DFT results

Q: What does PET-OMat-S (machine-learned potential) give for rubidium auride in Pm-3m, no. 221 (on the lattice of CsAu)?
A: The polycrystalline longitudinal elastic wave velocity v_l is 1.502 km/s, the polycrystalline transverse sound velocity is 0.911 km/s and the elastic-constant Debye temperature T_D is 86.37 K.

Task: estimate the PET-OMat-S (machine-learned potential) result for C15 ScAl2 in Fd-3m, no. 227.
Answer: polycrystalline longitudinal elastic wave velocity v_l 7.810 km/s, polycrystalline transverse sound velocity 4.889 km/s and elastic-constant Debye temperature T_D 609.4 K